r2SCAN+rVV10 gives Nb₂W₃ [No. 139] a spectral bandwidth of optical hyperbolicity of 0.00 eV, a chroma C* of 3, a CIELAB lightness of 80, a color coordinate a* of 2, a CIE 1976 colour parameter b* of 2 and a minimum ħω_p over polarizations of 6.48 eV.

r2SCAN meta-GGA gives NiCu₇ [No. 166] a spectral bandwidth of optical hyperbolicity of 0.00 eV, a chroma C* of 7, a CIELAB lightness of 85, a color coordinate a* of 0.00, a CIE 1976 colour parameter b* of 7 and a minimum ħω_p over polarizations of 7.10 eV.

r2SCAN meta-GGA gives Sc₆FeSb₂ [No. 189] a spectral bandwidth of optical hyperbolicity of 0.00 eV, a chroma C* of 4, a CIELAB lightness of 72, a color coordinate a* of 2, a CIE 1976 colour parameter b* of 3 and a minimum ħω_p over polarizations of 1.68 eV.

r2SCAN meta-GGA predicts that Au₂InTe₃ [No. 9] has a spectral bandwidth of optical hyperbolicity of 0.00 eV, a chroma C* of 4.4, a CIELAB lightness of 61, a color coordinate a* of 3, a CIE 1976 colour parameter b* of 4 and a minimum ħω_p over polarizations of 2.55 eV.